Computed values

surface reaction CCHCH₂CH(O)CHC_ads → CCHCH(O)CH₂CC_ads + H_ads on single-crystal W(110)
functional: rev-vdW-DF2
remark: not checked against measurements
ΔE_rxn (species adsorbed separately): -0.98 eV

surface reaction CCHCHCO_ads → CCCHCO_ads + H_ads on single-crystal Mo(110)
functional: RPBE//rev-vdW-DF2
remark: not checked against measurements
ΔE_rxn (species adsorbed separately): 0.10 eV

amorphous SiO2 with 4.1 OH per nm², reaction O-H* + Ru(tmm)(CO)3 → O-Ru(CO)3(tmm·H)* (Ru(tmm)(CO)3 = tricarbonyl(trimethylenemethane)ruthenium) at a full inhibitor layer of CF3COOH (bound by CF3COOH + OH* → C2O2F3* + H2O; 3.4 per nm²), 1.45 nm² cell
functional: ωB97M-V//r2SCAN+rVV10
remark: not checked against measurements; one patch of a glass that a learned potential made; the slab has a lower form
E(adsorbed products) − E(separated reactants): 0.91 eV

AlN(0001), with NH2 on three in four of the top Al atoms and NH3 on the rest, carrying the product of Mo(CO)6 → Mo(CO)5* + CO, reaction Mo(CO)5* + H2 → Mo(CO)4(H2)* + CO, slab cell with a surface area of 1.00 nm²
functional: r2SCAN+rVV10
remark: not checked against measurements; the polar slab has an unscreened field
E(adsorbed products) − E(separated reactants): 0.97 eV
overall reaction energy, separated reactants to separated products: 1.14 eV
by-product desorption energy: 0.17 eV

the reaction Ru(cyclo[CCHCHCHCH])(C2H5)(CO)2* → Ru(C2H5)(CO)2* + cyclo[CCHCHCHCH]* on Ru(0001)
functional: optB88-vdW//rev-vdW-DF2
remark: this method puts whole depositions too far uphill; a ligand is bound by another atom than usual
ΔE_rxn (species adsorbed separately): 0.59 eV

amorphous Si2N2O with 1.7 NH2, 3.4 OH and 3.4 NH per nm², reaction NH2* + H2O2 → OOH* + NH3 (surface group's replacement), lateral cell area of 1.18 nm²
functional: ωB97M-V//r2SCAN+rVV10
remark: not checked against measurements; its edge-sharing tetrahedra may be unusually reactive; one patch of a glass that a learned potential made
reaction energy ΔE, separated reactants → separated products: -0.43 eV
E(adsorbed products) − E(separated reactants), before desorption: -0.80 eV
product desorption energy: 0.37 eV

amorphous HfO2 with 6.7 OH per nm², reaction OH* + AcOH → OAc* + H2O (AcOH = acetic acid), 1.19 nm² cell
functional: r2SCAN+rVV10
remark: not checked against measurements; one patch of a glass that a learned potential made
E(adsorbed products) − E(separated reactants): -1.20 eV
overall reaction energy, separated reactants to separated products: -0.66 eV
by-product desorption energy: 0.53 eV

reaction Co(iPr-amd)* + O* → Co(CH3CH(CH2)NC(CH3)NCH(CH3)CH3)* + OH* on Co(0001), iPr-amd: N,N'-diisopropylacetamidinate
functional: RPBE//rev-vdW-DF2
remark: this method puts whole depositions too far uphill
ΔE_rxn (species adsorbed separately): 0.40 eV

CHCHCHC(ads) → CHCHC(ads) + CH(ads) on Rh(111)
functional: RPBE//rev-vdW-DF2
remark: not checked against measurements
ΔE_rxn (species adsorbed separately): -0.01 eV

hydrogenated a-SiCN containing 39 atom % H (Si₃₆N₂₂C₂₈H₅₄ supercell), reaction Si-C + H2O → Si-OH + H-C of one molecule with one Si-C bond, min. found across such bonds
functional: r2SCAN+rVV10
remark: this method missed its lab check on reaction energies; the glass is a bond-switching model
overall reaction energy from the free gas molecule and guest-free glass to the product (negative if downhill): -2.16 eV

otherwise hydrogen-passivated Ge(001)(2×1) with one carbon atom incorporated as the first atom's intradimer neighbour, reaction Cl* + H* → HCl(g) (recombinative desorption) at neighbouring atoms of two dimers in one row (Ge-Cl and Ge-H), lateral cell area of 2.56 nm²
functional: RPBE//r2SCAN+rVV10
remark: not checked against measurements
energy change of reaction, final state = separated products: 1.66 eV

clean Si(001)-2×1, strained by −1.5% in its plane, reaction Ge (adatom) + Si (top layer) → Ge (top layer) + Si (adatom) (an adatom's exchange into the top layer), 2.29 nm² cell
functional: rev-vdW-DF2//r2SCAN+rVV10
remark: not checked against measurements; a bare dimer is flat rather than buckled in some state
reaction energy, E(products) − E(reactants): 0.32 eV

C4* (star) → CCC* + C* on Ir(111), star-C4: three bare carbon atoms around a fourth
functional: RPBE//rev-vdW-DF2
remark: not checked against measurements
ΔE_rxn (species adsorbed separately): -0.23 eV

clean TiN(100) surface, reaction GaCl3 → GaCl2* + Cl*, slab cell with a surface area of 1.16 nm²
functional: rev-vdW-DF2//r2SCAN+rVV10
remark: not checked against measurements; other bonds change too
E(adsorbed products) − E(separated reactants): -3.26 eV

otherwise clean Si(001)-2×1 with its in-plane lattice constant strained by −3.0%, reaction Cl* + H* → HCl(g) (recombinative desorption) at neighbouring atoms of two dimers in one row (Si-Cl and Si-H), lateral cell area of 2.22 nm²
functional: r2SCAN+rVV10
remark: not checked against measurements; a state with two lone dangling bonds may have a lower, spin-polarized form
energy change of reaction, final state = separated products: 2.64 eV

bare C54-TiSi2(001), reaction Ru(tmm)(CO)3 → Ru(tmm)(CO)2* + CO* (with further changes of bonds; Ru(tmm)(CO)3 = tricarbonyl(trimethylenemethane)ruthenium), 1.57 nm² cell
functional: r2SCAN+rVV10
remark: not checked against measurements; other bonds change too; the slab has a lower form
annealed-surface reaction energy, separated reactants to adsorbed products: -3.96 eV